First-principles data

Formula & System & Method & Remark & Anharmonic wavenumber ν̃_anh (Morse approximation) [cm^-1] \\
\hline
β-Si3N4(0001) (NH2: 6.0 nm⁻², NH: 6.0 nm⁻²) & band of the symmetric N-H stretch of weakly hydrogen-bonded NH2 bonded to Si (one mode per cell) at the reacting site before the step N-H* + SiCl4 → N-SiCl3* + HCl, slab model with a cell area of 1.5 nm² & r²SCAN+rVV10 & such values missed their lab check in r2SCAN+rVV10; rough for a hydrogen-bonded group & 3340 \\
(101)-oriented alpha-cristobalite SiO2 with 4.9 Q3 Si-OH surface sites per nm² & band of the O-H stretch of weakly hydrogen-bonded OH bonded to Si (the 2nd highest in wavenumber of 3 such; 2 modes per cell) at the reacting site after the step O-H* + HfCp2Cl2 → O-Hf(C5H5)2Cl* + HCl, slab model with a cell area of 1.6 nm² & r²SCAN+rVV10 & such values missed their lab check in r2SCAN+rVV10; the product may have lower forms; rough for a hydrogen-bonded group & 3536 \\